A surface O atom (bonded to Hf, and to Ga of the adsorbate; 0.1 Å above the adsorbate-free surface's top heavy atom) beside the adsorbed product of the step O-H* + O-Ga(OH)2* → (O)2Ga(OH)* + H2O (earlier: GaMe3 binds at O-H and loses Me as CH4, then H2O replaces the grafted group's Me with OH, releasing CH4 (twice)) on hydroxylated monoclinic HfO₂(-111) surface (2.3 terminal OH/nm², 2.3 bridging OH/nm²) (adsorbate coverage of 0.76 per nm²) was studied in r²SCAN on r²SCAN+rVV10 geometries (remark: the product may have lower forms), where its ground-state q_Bader(O) equals -1.20 e and its QTAIM charge of O in the presence of the core hole, including the hole's charge equals -0.72 e.